Simulation summary

## intermetallic Ba2RhPt (R3m)
r2SCAN+rVV10 results
density: 6.55 g cm⁻³

## In3Ga2Sn3 (Immm)
r²SCAN results
density: 7.07 g cm⁻³

## silver hafnium fluoride Ag2HfF6 (P42/mnm)
r²SCAN results
density: 5.62 g cm⁻³

## SrC (C2/m)
r2SCAN+rVV10 results
density: 3.00 g cm⁻³

## Ca4AgO5 (I4/m)
r²SCAN results
remark: elastically unstable
density: 4.28 g cm⁻³

## Ba3BN3 (P4/mmm)
r²SCAN results
remark: elastically unstable
density: 5.23 g cm⁻³

## intermetallic RhPdBi (P4/nmm)
r²SCAN results
remark: elastically unstable
density: 12.3 g cm⁻³

## LaRh2Ir (R-3m)
r²SCAN results
density: 12.2 g cm⁻³

## Zr4MnRu3 (P4/mmm)
r²SCAN results
density: 8.53 g cm⁻³

## intermetallic Y6ZnAl (I4/mmm)
r²SCAN results
density: 4.54 g cm⁻³

## C12H8Br2FeN4 (Pnnm)
r2SCAN+rVV10 results
density: 2.06 g cm⁻³

## lanthanum gold silicide La6AuSi2 (Immm)
r²SCAN results
density: 6.64 g cm⁻³